formula & space group & functional & result \\
\hline
Cs5Cd2F9 & I4/mmm, no. 139 & r²SCAN & heat of formation -2.8 eV per atom \\
KBiO2 & P2/c, no. 13 & r²SCAN & net spin moment 0.0 Bohr magnetons per atom \\
Rb2FeF6 & I4/mmm & GGA-PBE & crystallographic density D_x 3.38 g/cm³; E_coh per atom 3.94 eV per atom \\
CsNaHgTe2 & I-4m2, no. 119 & HSE & computed electronic band gap 1.1 eV \\